Calculated properties

- hexagonal HfVSe$_2$Te$_2$ (P$\bar{6}$m2): rVV10 lowest zone-centre optic mode frequency (negative when imaginary) 16.72 cm^-1
- beta-Sn (I4$_1$/amd), -3.6% uniaxial strain along [100], other dimensions held: HSE12s lowest zone-centre optic mode frequency (negative when imaginary) 50.67 cm^-1
- orthorhombic Ba$_2$Ag$_3$Ga (Pmm2): HSE12 lowest zone-centre optic mode frequency (negative when imaginary) 57.29 cm^-1
- rhombohedral PdCaF$_6$ (R$\bar{3}$): DFT (r2SCAN) lowest zone-centre optic mode frequency (negative when imaginary) 111.9 cm^-1
- tetragonal NbRu$_2$Pt (P4/mmm), +3.38% shear strain between [100] and [001]: DFT-PBEsol lowest zone-centre optic mode frequency (negative when imaginary) 126.2 cm^-1
- InBi (P4/nmm), +1.5% shear strain between [100] and [001]: DFT-PBEsol lowest zone-centre optic mode frequency (negative when imaginary) 39.97 cm^-1
- tetragonal N (P4$_2$/mnm), at 2 GPa: r²SCAN+D3(BJ) lowest zone-centre optic mode frequency (negative when imaginary) 87.43 cm^-1
- orthorhombic Ga$_3$AlP$_2$Sb$_2$ (Cmm2), +3% uniaxial strain along [001]: rVV10+SOC lowest zone-centre optic mode frequency (negative when imaginary) 63.99 cm^-1
- SrCa3S4 (R-3m): DFT (LDA) lowest zone-centre optic mode frequency (negative when imaginary) 93.17 cm^-1
- tetragonal Ti$_3$FeRh$_2$ (P4/mmm): hybrid DFT (HSE06) (remark: doubtful: the cells may be in different spin or electronic states, so their differences needn't come from the stated change) lowest zone-centre optic mode frequency (negative when imaginary) 41.35 cm^-1
- trigonal CaMg$_2$P$_2$ (P$\bar{3}$m1): DFT-PBEsol lowest zone-centre optic mode frequency (negative when imaginary) 164.8 cm^-1, one-third of the trace of the high-frequency dielectric tensor 8.172, mean phonon thermal conductivity κ$_{ph}$ at a temperature of 300 K 7.642 W/m-K, κ$_L$ (⊥ c, 300 K) 7.715 W/m-K, c-axis lattice thermal conductivity at room temperature 7.497 W/m-K, κ$_l$,avg (300 K, no isotope scattering) 7.831 W/m-K
- trigonal Cu$_2$TeF$_6$ (P$\bar{3}$1m): DFT (r2SCAN) lowest zone-centre optic mode frequency (negative when imaginary) -168.1 cm^-1
- Pt4Ag (I4/m): DFT (r2SCAN) lowest zone-centre optic mode frequency (negative when imaginary) 95.07 cm^-1
- tetragonal scheelite BiVO4 (I41/a): MACE-MPA-0 (machine-learned potential) lowest zone-centre optic mode frequency (negative when imaginary) 60.47 cm^-1
- TaPt2 (Cmcm): hybrid DFT (HSE06) lowest zone-centre optic mode frequency (negative when imaginary) 49.26 cm^-1
- Hg2Zn4TeSSe4 (C2), +2.4% shear strain between [100] and [010]: DFT-PBEsol lowest zone-centre optic mode frequency (negative when imaginary) 23.16 cm^-1